bare Ru(0001), surface Ru atom (bonded to 9 Ru, and to 2 C of the adsorbate; level with the adsorbate-free surface's top heavy atom; one of 2 alike) beside the adsorbed product of the step RuCp2 → C10H9Ru* + H* (RuCp2 dissociates at a C-H bond of a ring), coverage 0.99 per nm²
functional: r2SCAN on r2SCAN+rVV10 geometries
remark: the product may have lower forms
Ru Bader charge (ground state): 0.10 e
net Bader charge of the core-ionized ruthenium atom, core-hole charge included: -0.19 e